Calculated properties

At the revTPSS level, a cadmium substitutional on scandium (Cd_Sc) in rhombohedral ScNi2AsO6 (R3) (1 in 4) shows a total magnetization of the cell of 1 μB and a largest single-site spin moment (m_max) of 1.514 μB.
At the HSE06 level, the (10-10) facet of trigonal Mn2Co3Ge (manganese cobalt germanide) (P-3m1) (6.9 Å film) shows a theoretical E_gap of 0.00 eV.
At the r²SCAN level, a neutral oxygen vacancy (V_O) (site 4 of 4) in rhombohedral Ba2SrCr2O8 (barium strontium chromium oxide) (R3m) (26-atom cell) shows a DOS near E_F (about ±0.4 eV) of 0.269 states/eV per atom, an electron spin polarization in an energy window around E_F of 99.84 % and a total magnetization of the cell of 6 μB.
At the r²SCAN+SOC level, orthorhombic Ta2Nb4As3P3 (Imm2) shows a DOS near E_F (about ±0.4 eV) of 0.210 states/eV per atom.
At the PET-MAD-S 1.6 (machine-learned potential) level, tetragonal intermetallic BaPt4In6 (I-42m) shows a second-order elastic constant C44 of 44.47 GPa, a Poisson's ratio ν_H in the Hill approximation of 0.294, a longitudinal wave velocity of the polycrystalline aggregate of 3.805 km s⁻¹, a v_t (polycrystal) of 2.054 km s⁻¹ and a Debye temperature from elastic wave velocities of 239.9 K.
According to GAM, Ir substituting for Ta in Ba2BiTaO6 (R-3) (1 in 4) has a total magnetization of the cell of 1.999 μB and a largest single-site spin moment (m_max) of 1.153 μB.
At the optB86b-vdW level, a neutral selenium interstitial (Se_i) in rhombohedral Sb4SSeTe4 (R3m) (40-atom cell, from the pure elements) (remark: doubtful: it includes the strain energy of another functional's geometry) shows an E_form of 1.92 eV.
According to HSE06, the (11-20) facet of hexagonal titanium digermanide (TiGe2) (P6_222) (10.6 Å film) has a WF of 3.93 eV.
Measurements on ZnSe (F-43m) find a surface energy of 0.6 J/m² ((110) face, fracture energy, fracture experiments). According to r²SCAN+D3(BJ), the (010) facet of orthorhombic zinc(II) selenide (ZnSe) (Pmmn) (12.3 Å film) (remark: doubtful: it includes the strain energy of another functional's geometry) has a surface formation energy of 0.34 J m⁻².
According to WC, a manganese substitutional on cadmium (Mn_Cd) (next to 1 Se and 3 Te) in monoclinic Cd2Hg2SeTe3 (Pm) (1 in 8) (remark: doubtful: it includes the strain energy of another functional's geometry) has a substitutional energy of 0.72 eV.
At the vdW-DF3-opt2 level, monoclinic Hf3Zr13W2P18 (hafnium zirconium tungsten phosphide) (C2) (close pair) (remark: doubtful: it includes the strain energy of another functional's geometry) shows a pair association energy (negative favors association) of -0.129 eV.
According to HSE06, hexagonal Sc4GaC2Sb (P-6m2) has a theoretical E_gap of 0.00 eV.